With HSE06 (partly with r2SCAN force constants) + T-matrix and Boltzmann transport, we obtain for a Zn_Si center in 4H-silicon carbide (4H phase, 1×10²⁰ cm⁻³ defects on Si h sites, charge state -2, without free-carrier scattering) (remark: the same calculation in r2SCAN missed its lab check on dopants that give free carriers; the defect's scattering is probably a little low; from a small supercell, whose images affect the defect strongly) a lattice thermal conductivity at 300 K (perpendicular to c) of 223 W/(m K) and a lattice thermal conductivity at 300 K (along c) of 195 W/(m K).